First-principles data

With r2SCAN + defect scattering theory, we obtain for Pt2Si (space group I4/mmm) (remark: not checked against measurements; spin-orbit coupling would change it) a vacancy resistivity per at.% of Pt in excess of stoichiometry, dilute limit, for vacant Si sites of 7.96 μΩ-cm. Calculations on Pt2Al3 (space group P-3m1, trigonal) with PBEsol + defect scattering theory (remark: not checked against measurements; spin-orbit coupling would change it) yield a residual resistivity per at.% excess Pt (dilute limit, Pt interstitials as the compensating defect) of 27.7 μΩ-cm. With r2SCAN + defect scattering theory, we obtain for PtAl (space group P213, cubic) (remark: not checked against measurements; only the initial slope, as a whole at.% may add far less; may not be converged with the cell's size; spin-orbit coupling would change it) an off-stoichiometry residual resistivity coefficient per at.% Pt excess, for Pt atoms occupying Al sites at low defect concentration of 59.5 μΩ-cm.